Calculations on Li₂Ga₂Se₃Te (space group C2, monoclinic) with r2SCAN meta-GGA yield a cell volume per atom of 24.9 Å³/atom.

Calculations on RbIrS2 (space group P-3m1) with r2SCAN meta-GGA yield a mass density of 6.615 g/cm³, a ⟨dNN⟩ of 2.632 angstrom, a unit-cell parameter a of 3.703 angstrom, a c of 7.224 angstrom and an average of the 14 shortest interatomic distances from the Rb site of 3.508 angstrom.

Calculations on Cu4SnGeS6 (space group Cm) with DFT (PBEsol) yield a transverse elastic wave velocity in the polycrystal of 2.593 km/s and an elastic Debye temperature θD of 325.9 K.

With AM05, we obtain for MgAu₂Al (space group P4/mmm, tetragonal) a density of states within about 0.2 eV of the Fermi energy of 0.262 states/eV per atom and a Fermi-surface average of vF of 12.18 10⁵ m/s.

Calculations on ScCuSe₂ (space group R-3m, rhombohedral) with PET-MAD-S 1.6 (machine-learned potential) yield a cell volume per atom of 25.2 Å³/atom.

Calculations on CrTiCN (space group R3m) (at 7.5 GPa) with PET-OMat-S (machine-learned potential) (remark: without LO-TO splitting) yield a highest-frequency Γ mode without LO–TO splitting of 693 cm⁻¹.

With DFT-LDA, we obtain for LiYRhBi (space group F-43m, cubic) a CBM effective mass of 0.60 m₀.

With WC, we obtain for Rb2HCl (space group P4/mmm) (remark: doubtful: it includes the strain energy of another functional's geometry) an alloy formation enthalpy from the Fm-3m parent compounds RbCl and RbH of 27.34 meV per atom.